Within HSE06 on r²SCAN geometries, a Ga atom (bonded to 4 O at 1.82 to 1.87 Å) in In-Ga-Zn oxide (amorphous, 2:3:1 metal atomic ratio) (no defects, quench #4) (remark: such values missed their lab check; a learned potential made the glass) is found to have a quadrupole interaction constant C_Q of the ⁷¹Ga nucleus of 16.6 MHz. Within HSE06 on r²SCAN geometries, a Ga atom (bonded to 4 O at 1.82 to 1.87 Å) (the lower in coupling of 2 such) in amorphous ternary oxide containing gallium and zinc in a mole ratio of 5 to 1 (no defects, quench #8) (remark: such values missed their lab check; a learned potential made the glass) is found to have a quadrupole interaction constant C_Q of the ⁷¹Ga nucleus of -13.1 MHz. Within LAK on r²SCAN geometries, a Ga atom (bonded to 5 O; 3.58 Å from the defect) at an O vacancy holding one H (charge -1; as H on metal; the missing O was bonded to 1 In, 2 Ga and 1 Zn; nearest metals Zn at 2.1 Å, In at 2.2 Å, Ga at 2.2 Å, Ga at 2.8 Å and Zn at 3.1 Å) in In-Ga-Zn oxide (amorphous, 1:4:1 metal atomic ratio) (remark: such values missed their lab check; a learned potential made the glass; it may ionize in a larger cell; metals trap two of the electrons, and in HSE06 such forms are almost never as stable as charge +1) is found to have a quadrupole interaction constant C_Q of the ⁷¹Ga nucleus of -11.1 MHz. Within r2SCAN meta-GGA, a Ga atom (bonded to 4 O at 1.80 to 1.89 Å) (the higher in coupling of 2 such) in In-Ga-Zn oxide (amorphous, 1:2:1 metal atomic ratio) (no defects, quench #5) (remark: such values missed their lab check; a learned potential made the glass) is found to have a quadrupole interaction constant C_Q of the ⁷¹Ga nucleus of 17.6 MHz and a η (EFG) of 0.60. A Ga atom (bonded to 5 O; 3.07 Å from the defect) at an O vacancy (charge +2; the missing O was bonded to 1 Ga and 2 Zn; nearest metals Zn at 2.1 Å, Ga at 2.1 Å, Zn at 2.9 Å, In at 2.9 Å and Ga at 3.1 Å) in amorphous InGaZnO4 cooled from the melt at 3 K/ps was studied in r2SCAN meta-GGA (remark: such values missed their lab check; a learned potential made the glass; includes a lasting rearrangement of the glass), where its quadrupole interaction constant C_Q of the ⁷¹Ga nucleus equals -15.4 MHz and its η (EFG) equals 0.88. Within LAK on r²SCAN geometries, a Ga atom (bonded to 4 O; 3.59 Å from the defect) (the lower in coupling of 2 such) at an O vacancy holding one H (charge +1; as H on metal; the missing O was bonded to 3 Ga; nearest metals Ga at 1.9 Å, Ga at 2.1 Å, Ga at 2.4 Å, Ga at 3.4 Å and Ga at 3.6 Å) in amorphous ternary oxide containing indium and gallium in a mole ratio of 1 to 5 (remark: such values missed their lab check; a learned potential made the glass; includes a lasting rearrangement of the glass; the sign means little, as η is near 1) is found to have a quadrupole interaction constant C_Q of the ⁷¹Ga nucleus of 19.2 MHz. Within LAK on r²SCAN geometries, a Ga atom (bonded to 4 O; to 5 O without the defect; 2.33 Å from the defect) at an O vacancy holding one H (charge +1; as H on metal; the missing O was bonded to 1 In and 2 Ga; nearest metals Ga at 1.9 Å, In at 2.2 Å, Ga at 2.3 Å, Ga at 3.1 Å and Ga at 3.7 Å) in amorphous In-Ga oxide (In:Ga = 1:2) (remark: such values missed their lab check; a learned potential made the glass) is found to have a quadrupole interaction constant C_Q of the ⁷¹Ga nucleus of 28.9 MHz. Within HSE06 on r²SCAN geometries, a Ga atom (bonded to 6 O; 3.90 Å from the defect) at an O vacancy holding one H (charge -1; as H on metal; the missing O was bonded to 1 In, 2 Ga and 1 Zn; nearest metals Ga at 1.8 Å, In at 1.9 Å, Ga at 2.3 Å, Zn at 2.3 Å and Ga at 3.5 Å) in In-Ga-Zn oxide (amorphous, 3:2:1 metal atomic ratio) (remark: such values missed their lab check; a learned potential made the glass; metals trap two of the electrons, and in HSE06 such forms are almost never as stable as charge +1) is found to have a quadrupole interaction constant C_Q of the ⁷¹Ga nucleus of 16.8 MHz. A Ga atom (bonded to 5 O; to 4 O without the defect; 3.64 Å from the defect) at an O vacancy holding one H (charge -1; as H on metal; the missing O was bonded to 3 Ga; nearest metals Ga at 1.4 Å, Ga at 1.5 Å, Ga at 2.6 Å, Ga at 2.8 Å and Ga at 3.4 Å) in Ga2O3 (amorphous) was studied in LAK on r²SCAN geometries (remark: such values missed their lab check; a learned potential made the glass; the structure isn't a minimum in HSE06; metals trap two of the electrons), where its quadrupole interaction constant C_Q of the ⁷¹Ga nucleus equals 16.4 MHz. A Ga atom (bonded to 4 O; 3.89 Å from the defect) at interstitial H (charge +1; as a hydroxyl; nearest metals Zn at 2.4 Å, Zn at 2.5 Å, Ga at 2.6 Å, Zn at 2.7 Å and Ga at 3.4 Å) in amorphous ternary oxide containing gallium and zinc in a mole ratio of 1 to 2 was studied in LAK on r²SCAN geometries (remark: such values missed their lab check; a learned potential made the glass; includes a lasting rearrangement of the glass), where its quadrupole interaction constant C_Q of the ⁷¹Ga nucleus equals 11.3 MHz. A Ga atom (bonded to 5 O; 2.40 Å from the defect) at interstitial H (charge -1; as a hydroxyl; nearest metals Ga at 2.4 Å, Zn at 2.4 Å, Zn at 2.5 Å, Ga at 3.0 Å and Ga at 3.4 Å) in amorphous ternary oxide containing gallium and zinc in a mole ratio of 2 to 1 was studied in HSE06 on r²SCAN geometries (remark: such values missed their lab check; a learned potential made the glass; metals trap two of the electrons; includes a lasting rearrangement of the glass), where its quadrupole interaction constant C_Q of the ⁷¹Ga nucleus equals 32.5 MHz. Within LAK on r²SCAN geometries, a Ga atom (bonded to 4 O; 2.45 Å from the defect) at interstitial H (charge +1; as a hydroxyl; nearest metals In at 2.4 Å, Ga at 2.4 Å, Ga at 2.5 Å, In at 2.6 Å and In at 3.8 Å) in amorphous ternary oxide containing indium and gallium in a mole ratio of 1 to 1 (remark: such values missed their lab check; a learned potential made the glass) is found to have a quadrupole interaction constant C_Q of the ⁷¹Ga nucleus of 18.5 MHz.